crystal & symmetry & case & functional & remark & result \\
\hline
(010)-oriented IrCS$_4$ surface & P2$_1$/c & d$_{slab}$ = 5.7 Å & WC & - & E$_{vac}$ − E$_F$ 4.60 eV \\
Si$_2$GeC & P$\bar{4}$m2 & - & GFN1-xTB (tight binding) & doubtful: the cell and its end members may not have kept one structure & E$_{mix}$ (ref. SiC and SiGe, both F$\bar{4}$3m) 196.2 meV/atom \\
BN & - & sheet & revPBE & - & CBM depth below vacuum 1.31 eV \\
MgAl & P2/m & - & GGA-PBE & - & density of electronic states g(E) within roughly 0.4 eV on either side of the Fermi level 0.406 states/eV per atom \\
Pt$_3$PdSi$_2$ & C222 & - & DFT-LDA & - & density of electronic states g(E) within roughly 0.4 eV on either side of the Fermi level 0.309 states/eV per atom \\
NbMo$_2$S$_3$Se$_3$ & P3m1 & neutral sulfur-site vacancy (site 1 of 3), 36-atom cell, chemical potentials of the pure elements & PBE+D3(BJ) & - & E$_{form}$ 3.15 eV \\
Tl$_3$Al$_3$P$_3$SbAs$_2$ & P31m & neutral arsenic-site vacancy, supercell of 36 atoms & DFT-LDA & doubtful & net spin magnetisation per cell 0.248 μ_B; maximum local spin moment 0.009 μ_B \\
In$_4$TeSe$_2$S & P3m1 & phosphorus substituting for sulfur, substitution level 1/4 & PBE+D3(BJ) & doubtful: the moment doesn't fit the electron count, so bands are partly filled on this k-mesh & net spin magnetisation per cell 0.555 μ_B; maximum local spin moment 0.049 μ_B \\